First-principles data

HSE06 ΔSCF on r2SCAN geometries run on a-In–Ga–Zn–O with cation ratio In:Ga:Zn = 5:1:6, Zn atom (neighbours O at 1.94, 1.98 and 2.01 Å; H at 1.71 Å; nearest metal Zn at 3.01 Å; 1.71 Å from the defect) at an O vacancy holding two H (charge +2; as one H on metal and a hydroxyl; the missing O was bonded to 4 Zn; nearest metals Zn at 1.9 Å, Zn at 1.9 Å, Zn at 2.0 Å, Zn at 2.0 Å and Ga at 3.6 Å) (remark: not checked against measurements; a learned potential made the glass; without the cell's charged background, about 0.2 eV higher per unit of positive charge) finished: ΔBE(Zn 2p) relative to the Zn mean in the defect-free film = 0.40 eV
HSE06 ΔSCF on r2SCAN geometries run on melt-quenched amorphous InGaZnO4 (quench rate 3 K/ps), Zn atom (neighbours O at 1.90, 1.94 and 2.07 Å; H at 1.74 Å; nearest metal Ga at 3.18 Å; 1.74 Å from the defect) at an O vacancy holding one H (charge +1; as H on metal; the missing O was bonded to 1 In, 1 Ga and 1 Zn; nearest metals Zn at 1.8 Å, In at 2.0 Å, Ga at 2.5 Å, Ga at 3.3 Å and In at 3.7 Å) (remark: not checked against measurements; a learned potential made the glass; without the cell's charged background, about 0.2 eV higher per unit of positive charge) finished: ΔBE(Zn 2p) relative to the Zn mean in the defect-free film = 0.55 eV
LAK ΔSCF on r2SCAN geometries run on amorphous In-Zn-O with In:Zn = 1:3, Zn atom (with a share of the trapped electrons; neighbours O at 1.88, 1.91 and 1.94 Å; nearest metal Zn at 2.80 Å; 2.42 Å from the defect) at an O vacancy (charge 0; the missing O was bonded to 2 In and 2 Zn; nearest metals Zn at 1.8 Å, In at 2.2 Å, In at 2.2 Å, Zn at 2.4 Å and Zn at 3.1 Å) (remark: not checked against measurements; a learned potential made the glass; it may ionize in a larger cell) finished: ΔBE(Zn 2p) relative to the Zn mean in the defect-free film = 0.40 eV
HSE06 ΔSCF on r2SCAN geometries run on a-In–Ga–Zn–O with cation ratio In:Ga:Zn = 3:1:1, Zn atom (neighbours O at 1.88, 1.91, 2.03 and 2.13 Å; nearest metal Ga at 3.01 Å), defect-free, quenched sample 8 (remark: not checked against measurements; a learned potential made the glass) finished: ΔBE(Zn 2p) relative to the Zn mean in the defect-free film = 0.20 eV
HSE06 ΔSCF on r2SCAN geometries run on a-In–Ga–Zn–O with cation ratio In:Ga:Zn = 1:1:2, Zn atom (neighbours O at 1.99, 1.99 and 2.02 Å; H at 1.66 Å; nearest metal Zn at 2.66 Å; 1.66 Å from the defect) at an O vacancy holding one H (charge -1; as H on metal; the missing O was bonded to 2 Ga and 1 Zn; nearest metals Ga at 1.5 Å, Ga at 1.7 Å, Zn at 2.1 Å, Zn at 3.2 Å and Zn at 3.4 Å) (remark: not checked against measurements; a learned potential made the glass; metals trap two of the electrons, and in HSE06 such forms are almost never as stable as charge +1; without the cell's charged background, about 0.2 eV higher per unit of positive charge) finished: ΔBE(Zn 2p) relative to the Zn mean in the defect-free film = 0.10 eV
r2SCAN ΔSCF run on amorphous Ga-Zn-O with Ga:Zn = 1:1, Zn atom (with a share of the trapped electrons; neighbours O at 1.99, 2.02 and 2.02 Å; nearest metal Ga at 2.62 Å; 1.97 Å from the defect) at an O vacancy with one H 2.2 Å away (charge -1; as H on metal; the missing O was bonded to 1 Ga and 3 Zn; the metals nearest to the vacant site are Ga at 1.5 Å, Zn at 1.7 Å, Zn at 1.8 Å, Zn at 2.0 Å and Ga at 3.3 Å) (remark: not checked against measurements; a learned potential made the glass; metals trap two of the electrons; without the cell's charged background, about 0.2 eV higher per unit of positive charge) finished: ΔBE(Zn 2p) relative to the Zn mean in the defect-free film = 0.31 eV
HSE06 ΔSCF on r2SCAN geometries run on amorphous Ga-Zn-O with Ga:Zn = 5:1, Zn atom (with a share of the trapped electrons; neighbours O at 1.93, 2.00 and 2.12 Å; nearest metal Ga at 2.58 Å; 1.67 Å from the defect) at an O vacancy with one H 2.4 Å away (charge -1; as H on metal; the missing O was bonded to 2 Ga and 1 Zn; the metals nearest to the vacant site are Ga at 1.5 Å, Zn at 1.7 Å, Ga at 2.1 Å, Ga at 2.6 Å and Ga at 2.9 Å) (remark: not checked against measurements; a learned potential made the glass; metals trap two of the electrons; without the cell's charged background, about 0.2 eV higher per unit of positive charge) finished: ΔBE(Zn 2p) relative to the Zn mean in the defect-free film = -0.51 eV
r2SCAN ΔSCF run on amorphous In-Zn oxide (In:Zn = 1:5), Zn atom (with a share of the trapped electrons; neighbours O at 1.97, 2.00 and 2.05 Å; nearest metal In at 2.55 Å; 1.98 Å from the defect) at an O vacancy with one H 4.0 Å away (charge -1; as H on metal; the missing O was bonded to 4 Zn; the metals nearest to the vacant site are In at 1.9 Å, Zn at 2.0 Å, Zn at 2.0 Å, Zn at 2.0 Å and In at 3.2 Å) (remark: not checked against measurements; a learned potential made the glass; it may ionize in a larger cell; metals trap two of the electrons, and in HSE06 such forms are almost never as stable as charge +1; without the cell's charged background, about 0.2 eV higher per unit of positive charge) finished: ΔBE(Zn 2p) relative to the Zn mean in the defect-free film = -0.16 eV